Simulation summary

When the reaction CH3* + H* → CH4(g) (recombinative desorption) at two neighbouring rebonded atoms at a step's foot (Si-CH3 and Si-H) on otherwise hydrogen-covered silicon (001)-(2×1) surface with SB steps in the rebonded configuration (4.73 nm² cell) is calculated with r2SCAN+rVV10 (remark: a state with two lone dangling bonds may have a lower, spin-polarized form), the zero-point correction to the reaction energy (to the separated products) is 0.00 eV. We ran r2SCAN+rVV10 on the reaction PH* → P* + H* (decomposition of an adsorbed fragment; the group's H moves to a surface Si atom that is two bonds from its site) bridging the two atoms of one dimer (Si and Si) on otherwise adsorbate-free Si₀.₅Ge₀.₅(001) 2×1 surface, epitaxially strained to Si (−2.0%) (2.36 nm² cell) (remark: one random arrangement of the alloy; the path was followed in a higher electronic state) and found that its zero-point correction to the reaction energy is 0.00 eV.